First-principles data

| Compound | Symmetry | System | Theory | Remark | Result |
|---|---|---|---|---|---|
| zinc-blende GaP | F-43m | H–vacancy complex (H<sub>i</sub>–Vac<sub>P</sub>), energetically preferred configuration in each charge state | r2SCAN | not checked against measurements | lowest of the three principal elastic dipole components, charge +2, Fermi level pinned to the VBM (positive = lattice dilation) 4.5 eV; intermediate principal value of the elastic dipole tensor (positive = expansive) for charge state +2, Fermi level at the VBM 6.0 eV; highest elastic dipole principal value for the defect with charge +2, Fermi level at the top of the valence band (expansion positive) 6.0 eV |
| InGaZnO<sub>4</sub> with an amorphous structure | - | In atom (bonded to 5 O at 2.09 to 2.41 Å), sample 6, generated by quenching, no defect introduced | r2SCAN | such values missed their lab check, which had only other elements; a learned potential made the glass | C_Q(¹¹⁵In) -239 MHz; η<sub>Q</sub> 0.17 |